DFT results

Task: estimate the optB88-vdW//rev-vdW-DF2 result for CH3CH* dissociating to CH3C* + H* on Al/Cu-terminated θ-CuAl2(101) (remark: the same calculation in rev-vdW-DF2 missed its lab check).
Answer: activation energy (Ea) relative to the adsorbed reactant state 1.19 eV

Q: What does r2SCAN+rVV10 give for one H2 molecule in CaMgSi2O6 (amorphous) (remark: not checked against measurements; a learned potential made the glass; in some cells a lower path may be missing, or one of the path's saddles is unconfirmed, so the barrier may be too low)?
A: The median percolation barrier for permeation through 5 glass cells, each measured from the free gas is 0.95 eV, the gas permeation activation barrier with zero-point vibrational energy (free gas to the highest point on the easiest path through the amorphous matrix, median for 5 cells) is 1.13 eV, the median diffusion barrier over 5 cells (highest point on the lowest-barrier path through the glass, relative to the lowest-energy site) is 0.97 eV and the ZPE-corrected diffusion barrier (highest point on the lowest-barrier path through the glass, relative to the most stable site, median of 5 cells) is 1.06 eV.

Task: estimate the HSE06 result for Co substitutional at the Zr site of freestanding single-layer 1T-ZrS2 (remark: a charge is only barely stable; such values missed their lab check).
Answer: (0/-) CTL above the VBM 1.03 eV, (0/-) CTL below the CBM 1.02 eV, vacuum-referenced (0/-1) charge transition level -6.08 eV, (-/2-) CTL above the VBM 1.18 eV, (-/2-) CTL below the CBM 0.88 eV and vacuum-referenced (-1/-2) charge transition level -5.93 eV

Task: estimate the PBEsol on r2SCAN geometries result for dissolved Re in Ti2N in P42/mnm (rich limits set by the pure elements or spontaneous vacancies, ignoring other compounds) (remark: not checked against measurements; a lower, disordered structure isn't counted; this route is in doubt).
Answer: Ti-rich equilibrium activation enthalpy of interstitial diffusion, with its most stable site as the zero of energy 4.44 eV and N-rich equilibrium activation enthalpy of interstitial diffusion, with its most stable site as the zero of energy 6.65 eV